Computed values

[HSE] monoclinic hafnium oxide, (v_Hf–v_O) defect complex, defect charge -3, S = 1/2, O position (3 × Hf, d_avg = 2.08 Å), ~C1 point symmetry: spin population summed over all Hf atoms = 0.69 electrons, spin population summed over all O atoms = 0.31 electrons